First-principles data

When the (100) surface of La6ZnIn (I4/mmm) (13.2 Å film) is calculated with r2SCAN+SOC, the average DOS within approximately ±0.2 eV of the Fermi level is 1.158 states/eV per atom.
When a neutral vacancy on the Ga sublattice (14-fold site) in ScRh<sub>4</sub>Ga<sub>3</sub> (R-3m, #166) (supercell of 32 atoms) is calculated with r2SCAN, the average DOS within approximately ±0.4 eV of the Fermi level is 0.226 states/eV per atom.
When a (11-20) slab of CoPtNi<sub>2</sub>Si<sub>5</sub> (P3m1, #156) (thickness t = 5.6 Å) is calculated with PBEsol, the E<sub>surf</sub> is 1.69 J/m².
When a (100) slab of Rh2O3(II)-type iron sesquioxide (Pbcn, #60) (thickness t = 6.9 Å) is calculated with HSE06 (remark: doubtful: it includes the strain energy of another functional's geometry), the E<sub>surf</sub> is 1.04 J/m². In experiments on Fe2O3 (R-3c), the mean surface energy is 1.35 J/m² (300 K).